According to r²SCAN, CsCeF₅ [Immm] has an average partial charge on cesium by Bader partitioning of 0.95 e, an average partial charge on cerium by Bader partitioning of 2.64 e and an average partial charge on fluorine by Bader partitioning of -0.72 e.

According to r²SCAN+rVV10, K₂CdZrSe₄ [P2/m] has an electron effective mass along the b axis of 0.25 m_e, an effective electron mass m*e (∥ [101]) of 1.1 m_e and an electron effective mass at 6° from [101̄] of 17 m_e.

At the r²SCAN level, Nb₅Mo₄Cu [P4/mmm] shows a width of the energy range where the principal components of Re ε differ in sign of 0.00 eV and an interband ε2 averaged over 800–2500 nm of 58.

At the r²SCAN level, NiRh5Pt4 [P4/mmm] shows an electronic DOS at the Fermi energy of 1.35 per eV per atom.